Compound & Space group & Case & Functional & Remark & Result \\
\hline
ordered In$_{0.5}$Ga$_{0.5}$S$_{0.25}$Se$_{0.75}$ & Cm & ultrathin sheet, 1 layer thick & PBE0@PBE & - & theoretical E$_{gap}$ 3.21 eV \\
GaAlInYO$_{6}$ & R3 & - & PBE & - & conduction-band effective mass 0.33 m0 \\
ordered MoS$_{1.5}$Se$_{0.5}$ & Pm & ultrathin sheet, 1 layer thick & LDA+SOC & doubtful & electron affinity (EA) 4.23 eV \\
Janus PtSSe & P3m1 & point defect Cl$_{S}$, doped with 25% chlorine & PBE+D3(BJ) & - & cell parameter a 3.684 Å; cell length c 4.868 Å; average distance from the impurity site to the 3 nearest atoms 2.585 Å; ΔV/V (per-atom volumes) 3.706 % \\
rhodium(III) oxide & R$\bar{3}$c & (0001)-oriented surface, 7.0 Å thick & HSE06 & doubtful: the step to a band edge, which was taken from another method's bands, may not hold here & E$_{vac}$ − E$_{VBM}$ 5.98 eV \\
ordered InP$_{0.2}$As$_{0.8}$ & I$\bar{4}$ & (100)-oriented surface, 4.8 Å thick & PBEsol & - & electron affinity (EA) 4.34 eV \\
Cu2Sb-type manganese aluminum germanide & P4/nmm & (001)-oriented surface, 11.7 Å thick & LDA & - & magnetic moment 0.63 μB per atom \\
wurtzite boron nitride & - & (10$\bar{1}$0)-oriented surface, 6.6 Å thick & MS2 & doubtful: it includes the strain energy of another functional's geometry & surface energy -0.08 J m-2 \\
tin platinum sulfide SnPtS$_{4}$ & P2/m & ultrathin sheet, layer count 2 & HSE06@PBE & - & theoretical E$_{gap}$ 2.03 eV \\
HgZnS2 & P3m1 & (11-20) surface, 5.9 Å film & HSE06@PBE & - & E$_{vac}$ − E$_{VBM}$ 6.65 eV \\
Nb$_{2}$CN & Pmmn & (001)-oriented surface, 6.3 Å thick & PBEsol & - & mean distance to the closest neighbouring atom 2.127 Å; film thickness (nucleus to nucleus) 4.595 Å; smallest interatomic separation 2.069 Å \\
cubic rubidium telluride & - & point defect Se$_{Te}$, site fraction 1/8 & SevenNet-0 (machine-learned potential) & - & energy of substitution 0.01 eV \\